Simulation summary

Calculations on HfCl4 adsorbed on a full inhibitor layer of 1-hexyne (bound by BuCCH → C6H9* + ½ H2; 5.4 per nm²) on bare W(110) surface (1.48 nm² cell) with r2SCAN+rVV10 yield a shortest distance from the molecule's Hf to an inhibitor's H of 2.94 Å, a height of the precursor's Hf above the undisturbed layer's top heavy atom of 2.5 Å and a net Bader charge of the adsorbed molecule of 0.01 e.
With r2SCAN+rVV10, we obtain for HfCl4 adsorbed on a full inhibitor layer of ethanethiol (bound by EtSH → C2H5S* + ½ H2; 6.3 per nm²) on bare Ru(0001) (1.57 nm² cell) a shortest distance from the molecule's Hf to an inhibitor's H of 3.04 Å, a height of the precursor's Hf above the undisturbed layer's top heavy atom of 3.2 Å and a net Bader charge of the adsorbed molecule of -0.04 e.